With r2SCAN+rVV10, we obtain for an isolated slab with 6 metal-atom layers built from bulk ferroelectric Pca21 Hf0.5Zr0.5O2 in the (100) orientation (polar c axis, alternating Hf and Zr planes, relaxed in-plane lattice parameters, as-cut areas used, clean surfaces labeled by the as-cut polarization) (remark: not checked against measurements; the film left that phase as it relaxed, and what it became depends on the search) a surface excess energy per unit area relative to the parent crystal, averaged over both sides of 1.445 J m-2, an excess energy over the monoclinic bulk crystal (space group P21/c) of 422.0 meV per cation and a vacuum-level shift on going from the negatively to the positively polarised face of -0.01 eV.

With LDA on r2SCAN+rVV10 geometries, we obtain for an isolated slab with 6 metal-atom layers built from bulk ferroelectric Pca21 ZrO2 in the (001) orientation (polar axis c, with 1 × (3 O replaced by 2 N) on each face per 27 Å² cell, faces named by its polarization as cut) (remark: not checked against measurements; the film left that phase as it relaxed, and what it became depends on the search) an excess energy normalised to surface area, averaged over both sides, taking the crystal and free NH3 and H2O at 0 K as zero of 4.885 J m-2, an E_form referenced to monoclinic P21/c bulk and free molecular NH3 and H2O at 0 K of 1396.6 meV per cation and a vacuum-level shift on going from the negatively to the positively polarised face of 0.47 eV.

Calculations on an isolated slab with 2 metal-atom layers built from bulk ferroelectric Pca21 HfO2 in the (111) orientation (uncapped film with its in-plane lattice relaxed, polar direction c, areas of the unrelaxed cut, sides named by that cut's polarization) with r2SCAN on r2SCAN+rVV10 geometries (remark: not checked against measurements; the film left that phase as it relaxed, and what it became depends on the search) yield a surface excess energy per unit area relative to the parent crystal, averaged over both sides of 0.975 J m-2, an excess energy over the monoclinic bulk crystal (space group P21/c) of 745.2 meV per cation and a vacuum-level shift on going from the negatively to the positively polarised face of 0.00 eV.